| Formula | Space group | Case | Functional | Average DOS within approximately ±0.2 eV of the Fermi level [states/eV per atom] |
|---|---|---|---|---|
| Mo$_{2}$Re$_{2}$TaTi | No. 44 | at p = 20 GPa | LAK | 0.920 |